CdIn2PbCl6 (R3) by PBEsol -> elastic tensor component C13 20.23 GPa, elastic tensor component C33 22.47 GPa, elastic tensor component C44 8.28 GPa, νH 0.391, longitudinal sound velocity vl (polycrystalline) 2.750 km/s, shear sound speed (polycrystalline) 1.165 km/s
HfVF6 (Fm-3m) by SCAN+rVV10 -> largest atomic spin magnetic moment 2.677 Bohr magnetons
Zr2MoIn (P4/mmm) by LDA -> D(E) averaged from about 0.2 eV below to about 0.2 eV above EF 0.613 states/eV per atom, average band velocity magnitude at EF 3.878 10⁵ m/s
ZrTiSe4Br4 (C2), on the lattice of ZrTiS4Br4 by r2SCAN+D3(BJ) (remark: without LO-TO splitting) -> maximum zone-center phonon frequency (no LO-TO splitting) 340 cm⁻¹
BeHg3S4 (I-42m), -1% biaxial strain in the (001) plane by r²SCAN -> computed band gap 0.79 eV
ordered Mg0.75Zn0.25O (P3m1), +1.5% (0001) biaxial strain by PBEsol -> V/N 12.1 Å^3/atom
Sc2ZnIn (P4/mmm) by r²SCAN -> lattice parameter a 3.418 Å, c 6.959 Å, mass density 5.517 g/cm³, mean nearest-neighbour (NN) spacing 2.937 Å, average distance from Sc to its 13 nearest neighbors 3.131 Å
SrMn2Sb2 (P-3m1), +2% (0001) biaxial strain by HSE06 (remark: not the ground state; doubtful: it relaxed to a cell whose proportions differ from the given one's by over 8%) -> softest optical mode frequency at q = 0 (negative if unstable) 62.30 cm⁻¹